Calculated properties

HfO₂ on the In-terminated InP(001) surface, Hf atom (bonded to 8 O at 2.03 to 2.78 Å; 3.4 Å into the amorphous HfO2 from the interface) in a stack / HSE06 ΔSCF (remark: atoms' shifts narrowly missed their lab check; one small model of the interface; the frozen core made Hf's shifts 21% too large in test molecules) / Hf 4f BE shift (reference: mean peak position inside the amorphous HfO₂ film): -0.06 eV